DFT results

Formula & Symmetry & System & Functional & Remark & Result \\
\hline
Heusler Co$_2$MnSi & Fm$\bar{3}$m & - & r²SCAN & - & mean linear thermal expansion coefficient at room temperature within the full quasi-harmonic approximation (r2SCAN) 8.6 10⁻⁶/K; proportion of the positive part of the thermal expansion coefficient α at room temperature cancelled by phonons with Grüneisen parameter γ < 0, from the r2SCAN functional 0.0 % \\
orthorhombic cesium metazirconate & Cmcm & - & r²SCAN & - & calculated smallest direct band-gap energy E$_g$,dir 4.44 eV \\
Rb2ZnSnS4 & I-4 & - & GGA-PBEsol & - & average volume per atom 27.7 Å³/atom \\
LiGa2Al2 & I4/mmm & compare: mixture & BEEF-vdW against the same mixture & - & E(compound) − E(competing-phase mixture) in BEEF-vdW 30 meV per atom \\
triclinic PbBrCl$_3$ & P$\bar{1}$ & gap: HSE06, wavelength: 589, thickness: 500 & r2SCAN+rVV10 with independent particles and HSE06's gap, at 589 nm & - & refractive index at 589 nm (for photon energies below the direct gap) 2.25; optical birefringence at λ = 589 nm (provided ħω is below the direct bandgap) 0.782 \\
monoclinic Ca$_3$Al$_2$As$_4$ & C2/c & - & r2SCAN+rVV10 & - & average electron effective mass 0.93 m₀ \\
SbOCl & Pnma & - & the Bethe-Salpeter equation (on r2SCAN's bands) & - & Bethe-Salpeter binding energy E$_b$ of the first singlet exciton 0.742 eV; energy offset ΔE of the lowest optically bright exciton from the lowest singlet state 0.000 meV; total oscillator strength of the lowest bright exciton 1.76 per nm³; first bright exciton's oscillator strength in its most strongly absorbed polarisation 5.3 per nm³; exciton singlet–triplet splitting 605.8 meV \\
CuZnGe & F-43m & wavelength: 633, thickness: 10 & PBEsol, for the best-conducting or the mean polarisation & above a zero of ε1 at 1.95 eV that is too damped to count & lowest plasmon energy (best-conducting or mean polarization) 15.49 eV \\
Co3AlO6 & C2/m & - & r²SCAN & - & low-frequency dielectric constant 10.8 \\
tetragonal Hf$_2$AuSb$_3$ & P$\bar{4}$m2 & - & linear response in PBEsol & - & electron-phonon interaction constant λ 0.52 \\
hexagonal Cs$_2$SrP$_6$ & P6/m & - & r2SCAN+rVV10 & - & formation energy from the elements -0.70 eV atom⁻¹ \\
RbNaTeCl6 & P312 & - & r2SCAN+rVV10 & - & average volume per atom 32.0 Å³/atom \\
trigonal MgSb$_2$ & P$\bar{3}$m1 & - & r²SCAN & - & magnetic moment 0.00 Bohr magnetons per atom \\
orthorhombic Ta$_6$NbGe & Pmm2 & - & r²SCAN & - & ρ 14.63 g/cm3; energy relative to competing phases 43 meV per atom; cohesive energy (E$_{coh}$) 7.40 eV atom⁻¹; density of states at the Fermi energy 0.81 per eV per atom \\
NaLi2FeF6 & R3 & - & r2SCAN+U & - & ρ 3.16 g/cm3 \\
orthorhombic Ca$_3$Hg & Pnma & - & r²SCAN & - & average volume per atom 35.3 Å³/atom \\